Formula	Symmetry	Method	Electrons per atom (filled shells, Ba 5p)	Band centre from the Fermi level (filled shells, Ba 5p) [eV]	Electrons per atom (filled shells, Au 5d)	Band centre from the Fermi level (filled shells, Au 5d) [eV]	Electrons per atom (filled shells, Al 3p)	Band centre from the Fermi level (filled shells, Al 3p) [eV]
Ba2AuAl	R3m	r²SCAN+rVV10	6.0	-14.30	9.7	-4.96	2.9	-1.94